First-principles data

HfO2 (Pca21), Ta on Hf's site, net spin 1 μB at charge -2 and 0 μB at charge -3, in a metastable form at charge -3 by DFT (r2SCAN) (remark: one charge is never the lowest (negative U); this method missed its lab check) => trap level E_t − E_v (3-/2-) 4.49 eV, trap depth E_c − E_t (3-/2-) 0.45 eV
gallium nitride (GaN), Ga-site Pd, lowest-energy configuration for each charge state by DFT (r2SCAN) (remark: not checked against measurements) => trap level E_t − E_v (0/+) 0.26 eV, pressure coefficient of ε(+1/0) − E_V 2 meV/GPa, pressure coefficient of E_C − ε(+1/0) 34 meV/GPa
Si0.5Ge0.5(100)(2×1) at 1 ML H coverage (one H on each dimer atom), reaction Ge-H* + GeH4 → Ge-GeH3* + H2, 1.22 nm² surface unit cell by r²SCAN+rVV10 (remark: one random arrangement of the alloy) => length of the new Ge-Ge bond in the product 2.42 Å
a-SiO2 (4.1 OH/nm²), reaction O-H* + HfCp(NMe2)3 → O-Hf(C5H5)(NMe2)2* + HNMe2 (HfCp(NMe2)3 = (cyclopentadienyl)tris(dimethylamido)hafnium) at a full inhibitor layer of 2,2,6,6-tetramethyl-3,5-heptanedione (enol) (bound by Hthd + OH* → C11H19O2* + H2O; 1.4 per nm²), less one molecule per cell,, 10 Pa gas pressure, 1.45 nm² cell by transition-state theory on ωB97M-V//r²SCAN+rVV10 (remark: not checked against measurements; from a constrained structure, not a true saddle; one patch of a glass that a learned potential made; the slab has a lower form; with estimated vibrations) => Arrhenius activation energy at 250 °C, relative to the adsorbed state 0.09 eV, log10 of the surface reaction rate constant relative to the adsorbed state, k in s⁻¹, T = 250 °C 9.4, log k_b (base 10, backward reaction, s⁻¹) at 250 °C 4.0, log10 of the probability of reaction per gas-surface collision at 250 °C -0.3
SiHCl3* → SiHCl2* + Cl* on Mo(111) by rev-vdW-DF2 (remark: this method missed its lab check; it probably has a faster way to split; the saddle is mainly another motion than the bond's breaking) => E_a from the adsorbed reactant 0.20 eV, apparent activation energy relative to the gas-phase reactant -0.52 eV
amorphous In-Ga-Zn-O (In:Ga:Zn = 1:4:1), Ga atom (bonded to 4 O and 1 H; to 4 O without the defect; 1.66 Å from the defect) at interstitial H (charge -1; as H on metal; nearest metals Ga at 1.6 Å, Ga at 1.7 Å, Ga at 2.9 Å, Ga at 3.1 Å and Ga at 3.2 Å) by LAK on r²SCAN geometries (remark: such values missed their lab check; a learned potential made the glass; usually not the lowest form at this charge) => quadrupole interaction constant C_Q of the ⁷¹Ga nucleus 16.3 MHz
bare a-InGaZnO4, C atom (bonded to 3 H and N; C-N 1.47 Å) of intact adsorbed Sn(NMe2)4, adsorbed at a surface density of 0.86 × 10¹⁴ per cm² by HSE06 ΔSCF on r²SCAN+rVV10 geometries (remark: not checked against measurements; one small patch, and a learned potential made the glass) => C 1s core-level shift (CLS) referenced to C with 3 H and one N as bonded neighbors in the isolated Sn(NMe2)4 molecule 0.80 eV
Al:ZrO2, tetragonal P42/nmc, 6.25% cation-site substitution with 1.56% compensating and 1.56% additional uncompensated O-site vacancies, relaxed lattice parameters and positions (zero stress), one Zr30Al2O62 SQS, no configurational averaging by r²SCAN+rVV10 (remark: not checked against measurements) => bulk modulus (Voigt–Reuss–Hill average) 185 GPa, shear modulus G (VRH) 65 GPa
reaction Ru(CH2CHCHCH2)(PhEt)* → Ru(cyclo[C(CHCH3)CHCHCHCHCH])(CH2CHCHCH2)* + H* on Ru(0001), PhEt: ethylbenzene by RPBE//rev-vdW-DF2 => E_a from the adsorbed reactant 0.56 eV, apparent activation energy relative to the gas-phase reactant 0.15 eV
gas-phase silylation MoO2(acac)2 + Si2H6 → MoO2(SiH3)(acac) + SiH3OC(CH3)(CHC(CH3)(O)), acac: acetylacetonate by PW6B95-D3(BJ)//ωB97X-D3(BJ) (remark: not checked against measurements; part of the path wasn't followed, so the barrier may be higher) => enthalpy of the singlet transition state relative to the separated reactants at 298 K 157.6 kJ/mol
gas-phase oxidative-addition pathway from RhCl(PF3)2 + Si2H6 to Rh(SiH3)2Cl(PF3)2 by ωB97M-V//ωB97X-D3(BJ) => Eckart tunneling correction factor for the highest transition state at 100 °C 1, Eckart tunneling correction factor for the highest transition state at 200 °C 1, Eckart tunneling correction factor for the highest transition state at 300 °C 1, Eckart tunneling correction factor for the highest transition state at 400 °C 1
otherwise H-covered Si(001)-2×1, band of the symmetric Si-H stretch of SiH3 bonded to Si (2 modes per cell) at the reacting site after the step Si2H6(g) → SiH3* + SiH3* (at the two atoms of one dimer (bare Si and bare Si)), 2.4 nm² cell by DFT (PBEsol) (remark: not checked against measurements; the product may have lower forms; rough, from few k-points) => infrared band strength per cell, summed over the two in-plane axes 67 km/mol